DFT results

We ran r2SCAN ΔSCF on r2SCAN+rVV10 geometries on a surface Al atom (bonded to 3 N, and to N of the adsorbate; 0.1 Å above the adsorbate-free surface's top heavy atom; one of 2 alike) beside intact adsorbed Hf(NMe2)4 on bare (10-10) face of AlN (adsorption density 0.59 nm⁻²) (remark: its lab check passed, but had no case like this; partly dissociated, with a bond stretched by over 18%) and found that its Al 2p3/2 binding energy shift relative to the substrate peak is -0.14 eV, its initial-state contribution to the Al 2p3/2 core-level shift relative to the substrate peak is -0.20 eV and its final-state (screening) contribution to the Al 2p3/2 binding energy shift from the substrate line is 0.06 eV. When a surface Al atom (bonded to 3 O, and to Br of the adsorbate; 0.1 Å below the adsorbate-free surface's top heavy atom) beside reacted HBr (split into Br (on Al) and H (on O)) on bare a-Al2O3 (adsorption density 0.90 nm⁻²) is calculated with HSE06 ΔSCF on r2SCAN+rVV10 geometries (remark: its lab check passed, but had no case like this; one small patch, and a learned potential made the glass; other products may be lower), the Al 2p3/2 binding energy shift relative to the substrate peak is -0.10 eV.